Simulation summary

crystal	symmetry	case	theory	result
Sn₂AuIrLa	P2₁/m	-	r2SCAN	electric field gradient V_zz at Au -6.59 ×10²¹ V/m²; asymmetry parameter η of the Au EFG tensor 0.23
Ca₁₁C₂N₁₀	P4₂/mnm	T = 300 K	r2SCAN	median v_g of heat-carrying phonons along the direction of lowest κ 2.8 km/s; median lifetime of phonons carrying heat along the worst-conducting direction 3.4 ps